First-principles data

* (101) twin boundary containing interstitial C atoms in TiSi2 (Strukturbericht C54), 1.24 solute atoms per nm², with a the shortest axis and c the longest: r²SCAN (remark: not checked against measurements) E_seg at the most stable site vs. the same site type in bulk TiSi2 (negative if bound) -1.05 eV